DFT-LDA predicts that a nanosheet of KSnFI<sub>2</sub> in P2<sub>1</sub>/m (1L) (remark: doubtful: it includes the strain energy of another functional's geometry) has a formation energy of -1.75 eV atom⁻¹.
HSE06 hybrid DFT predicts that the point defect Zr<sub>In</sub>[0] in Zr<sub>3</sub>InN<sub>2</sub> in P6<sub>3</sub>/mmc (pure-element reservoirs, 36-atom supercell) (remark: doubtful: it includes the strain energy of another functional's geometry) has an E<sub>form</sub> of 0.62 eV.
HSE06 hybrid DFT gives the (10-10) surface of Zr6GeBi2 in P-62m (6.6 Å film) (remark: doubtful: the average over energy may be far from the value at the Fermi level itself, and can even change the other way) an electronic density of states near the Fermi level (within about 0.2 eV) of 0.557 states/eV per atom.
r2SCAN meta-GGA predicts that the point defect Ga<sub>Sn</sub> in ilmenite-type CaSnO<sub>3</sub> (substitution level 1/8) has a lattice parameter along the a axis of 5.477 Å, a lattice parameter c of 15.28 Å, an average of the 6 shortest interatomic distances from the doping site of 2.028 Å and a ΔV/V (per-atom volumes) of -1.048 %.
MACE-MPA-0 (machine-learned potential) gives Sn substituting for Ga (site 3 of 3) in Y4ZnGa3 in Pmm2 (1 in 12) a substitution energy E<sub>sub</sub> of -0.22 eV.
HSE06 hybrid DFT predicts that the (010) surface of Ba2CN2I2 in C2/m (4.7 Å film) has a calculated minimum direct energy gap of 4.272 eV.
AM05 predicts that the point defect Ca<sub>Rb</sub> in RbKS in Pnma (substitution level 1/8) has a total magnetic moment per cell of 0.926 Bohr magnetons and a largest local spin magnetic moment μ<sub>spin</sub> of 0.173 Bohr magnetons.
optPBE-vdW predicts that Ta5WC6 in C2/m (remark: doubtful: it includes the strain energy of another functional's geometry) has a formation energy of -0.52 eV atom⁻¹.